First-principles data

Compound	Case	Functional	Remark	Energy of the heaped or upright form less the flat-lying form [eV]
a 2-atom Zn cluster on bare α-Al2O3(0001)	unreacted with the surface	HSE06+D3(BJ)//r2SCAN+rVV10	the same calculation in r2SCAN+rVV10 missed its lab check; may include a change of the surface itself; a much lower form may have been missed	1.52
Au6 on S-deficient monolayer MoS₂ (freestanding, one S vacancy per 16 top S sites)	unreacted adsorbed state	rev-vdW-DF2	the same calculation in r2SCAN+rVV10 missed its lab check; only one of the forms has an atom in the vacancy; the flat form isn't level	-1.20